Computed values

Au6AlSn in C2/m; r²SCAN; average volume of gold atoms by Bader partitioning 20.7 Å3; average volume of aluminum atoms by Bader partitioning 6.7 Å3; average volume of tin atoms by Bader partitioning 17.8 Å3